DFT results

We ran r2SCAN on r2SCAN+rVV10 geometries on a surface Rh atom (bonded to 9 Rh, and to O of the adsorbate; 0.1 Å above the adsorbate-free surface's top heavy atom; one of 3 alike) beside the adsorbed product of the step OH* → O* + H* (earlier: OH is adsorbed alone) on bare Rh(111) (coverage 1.01 per nm²) (remark: the product may have lower forms) and found that its atoms-in-molecules (AIM) charge on Rh in the ground state is 0.19 e and its Rh Bader charge (core-hole state, incl. hole charge) is 0.06 e.